Calculated properties

MgF2(110) surface, reaction MgCl* + F* + HCl(g) → MgCl2* + HF(g) at a top Mg atom (originally bonded to 5 F), 1.58 nm² surface cell by r²SCAN+rVV10 (remark: not checked against measurements; a state may be metastable) -> ligand-uptake reaction energy 0.27 eV
bare wurtzite ZnO(10-10), reaction Zn* + Hacnac(g) → Zn(acnac)* + H* (on O) (acnac = 4-iminopent-2-en-2-olate) at a top Zn atom (originally bonded to 3 O), 1.34 nm² cell by HSE06-D3(BJ)//r²SCAN+rVV10 (remark: not checked against measurements) -> ligand-uptake reaction energy -2.12 eV
ZrO2(-111) (monoclinic, fluorinated surface, 18.0 F/nm²), reaction ZrCl3* + F* + SiCl4(g) → ZrCl4* + SiFCl3(g) at a top Zr atom (originally bonded to already come out onto the surface, 6.4 Å from its site, and has 6 F), rebuilt surface geometry, in-plane cell area 1.33 nm² by rev-vdW-DF2//r²SCAN+rVV10 (remark: not checked against measurements; a state may be metastable; the surface has many rebuilt forms, and lower ones may exist; the surface is metastable, as it has a lower form) -> ligand-uptake reaction energy 0.03 eV
amorphous HfO2 film surface carrying 6.7 fluorine atoms per nm², reaction Hf(CH3)2* + F* + CH4(g) → Hf(CH3)3* + HF(g) at a top Hf atom (originally bonded to 5 F and 1 O), 1.19 nm² surface cell by RPBE//r²SCAN+rVV10 (remark: not checked against measurements; a state may be metastable; one patch of a glass that a learned potential made; the surface is metastable, as it has a lower form) -> ligand-uptake reaction energy 2.94 eV
amorphous AlF3, reaction AlBr2* + F* + SiBr4(g) → AlBr3* + SiFBr3(g) at a top Al atom (originally bonded to 5 F), 1.39 nm² cell by rev-vdW-DF2//r²SCAN+rVV10 (remark: not checked against measurements; a state may be metastable; one site of one small amorphous model) -> ligand-uptake reaction energy 0.64 eV
clean surface of amorphous Al2O3, reaction AlCl3* + pyridine(g) → AlCl3(py)* (py = pyridine) at a top Al atom (originally bonded to 3 O), 1.11 nm² surface cell by ωB97M-V//r²SCAN+rVV10 (remark: not checked against measurements; a state may be metastable; one patch of a glass that a learned potential made) -> ligand-uptake reaction energy -1.34 eV
amorphous GaF3, reaction GaCl2* + F* + HCl(g) → GaCl3* + HF(g) at a top Ga atom (originally bonded to 5 F), 1.39 nm² cell by r²SCAN+rVV10 (remark: not checked against measurements; a state may be metastable; one site of one small amorphous model) -> ligand-uptake reaction energy 0.05 eV
bare bixbyite In2O3(111), reaction InCl3* + PMe3(g) → InCl3(PMe3)* at a top In atom (originally bonded to 5 O), 1.78 nm² cell by HSE06-D3(BJ)//r²SCAN+rVV10 (remark: not checked against measurements; a state may be metastable; the last uptake includes an O atom's return to its site) -> ligand-uptake reaction energy -1.14 eV
Mo(110) with a single adatom, reaction Mo* + Hacac(g) → Mo(acac)* + 0.5 H2(g) at the added Mo atom (originally bonded to 4 Mo), 1.75 nm² surface cell by rev-vdW-DF2//r²SCAN+rVV10 (remark: not checked against measurements; a state may be metastable) -> ligand-uptake reaction energy -2.55 eV
amorphous HfF4, reaction Hf(PMe3)* + PMe3(g) → Hf(PMe3)2* at a top Hf atom (originally bonded to 6 F), 1.39 nm² cell by HSE06-D3(BJ)//r²SCAN+rVV10 (remark: not checked against measurements; a state may be metastable; one site of one small amorphous model) -> ligand-uptake reaction energy -0.54 eV
InF3(01-12) surface, reaction InH2* + F* + SiH4(g) → InH3* + SiH3F(g) at a top In atom (originally bonded to 6 F), 1.17 nm² surface cell by ωB97M-V//r²SCAN+rVV10 (remark: not checked against measurements; a state may be metastable) -> ligand-uptake reaction energy 0.00 eV
(-111) crystal plane of beta-phase ZrF4, as a surface, reaction ZrBr* + F* + HBr(g) → ZrBr2* + HF(g) at a top Zr atom (originally bonded to 6 F), 1.80 nm² surface cell by ωB97M-V//r²SCAN+rVV10 (remark: not checked against measurements; a state may be metastable) -> ligand-uptake reaction energy 0.60 eV